Calculated properties

crystal & space group & system & method & remark & WF [eV] \\
\hline
TiInAgS3 & - & (010) film, slab thickness of about 8 Å, indexed in the ordered cell, In atoms nearest the surface replaced with Hg & PBEsol & - & 5.0 \\
GaInTe2 & - & neutral Te-on-Ga antisite (Te_{Ga}) in a sheet, 36-atom simulation cell & r²SCAN & doubtful & 4.7 \\
tetragonal AlTa2O6 & P42/mnm, #136 & (100) surface, thickness t = 4.6 Å & LDA & - & 4.3 \\
Zr2PS2 & R-3m & sheet, 2 layers & r2SCAN+D3(BJ) & - & 5.5 \\
PtCu2Al & I-4m2 & (100) surface, 3.7 Å film & HSE06 & - & 4.5 \\
monoclinic NbZrO4 & C2/m, #12 & (001) surface, thickness t = 12.8 Å & r2SCAN+D3(BJ) & doubtful: a missing or small moment may come from starting with too little spin, or none & 2.3 \\
TiHfCN & P4/mmm & (110) surface, 4.4 Å film & optB88-vdW & - & 3.1 \\
orthorhombic AlGa2Mn3 & Cmmm, #65 & (100) surface, thickness t = 7.6 Å & r²SCAN & - & 4.5 \\